{"formula": "rhombohedral Cl₈Rb₆Sn", "sg": "R3̄", "xc": "r2SCAN+rVV10", "Vzz at the Rb nucleus [×10²¹ V/m²]": 1.78, "(Vxx − Vyy)/Vzz at the Rb site": 0.87, "Rb quadrupolar coupling magnitude [MHz]": 5.73, "highest nuclear quadrupole resonance frequency of rubidium [MHz]": 3.20, "Vzz at the Sn nucleus [×10²¹ V/m²]": 0.79, "(Vxx − Vyy)/Vzz at the Sn site": 0.00}
{"formula": "zircon-type AsO₄Tb", "xc": "r2SCAN", "Vzz at the As nucleus [×10²¹ V/m²]": -3.66, "(Vxx − Vyy)/Vzz at the As site": 0.00, "As quadrupolar coupling magnitude [MHz]": 27.5, "highest nuclear quadrupole resonance frequency of arsenic [MHz]": 13.8, "Vzz at the O nucleus [×10²¹ V/m²]": 12.7, "(Vxx − Vyy)/Vzz at the O site": 0.09}
{"formula": "monoclinic O₆SnSr₂Ti", "sg": "C2/m", "xc": "r2SCAN", "Vzz at the Sr nucleus [×10²¹ V/m²]": -2.54, "(Vxx − Vyy)/Vzz at the Sr site": 0.47, "Sr quadrupolar coupling magnitude [MHz]": 18.7, "highest nuclear quadrupole resonance frequency of strontium [MHz]": 3.06, "Vzz at the Ti nucleus [×10²¹ V/m²]": 0.34, "(Vxx − Vyy)/Vzz at the Ti site": 0.27}
{"formula": "sigma-Ni₂O₇P₂", "xc": "r2SCAN+U", "Vzz at the Ni nucleus [×10²¹ V/m²]": 3.63, "(Vxx − Vyy)/Vzz at the Ni site": 0.49, "Ni quadrupolar coupling magnitude [MHz]": 14.2, "highest nuclear quadrupole resonance frequency of nickel [MHz]": 7.38, "Vzz at the P nucleus [×10²¹ V/m²]": 6.24, "(Vxx − Vyy)/Vzz at the P site": 0.20}